At the optB88-vdW level, a neutral S vacancy in ZrSSe (P-6m2) (24-atom cell) shows an electronic density of states near the Fermi level (within about 0.4 eV) of 0.264 states/eV per atom.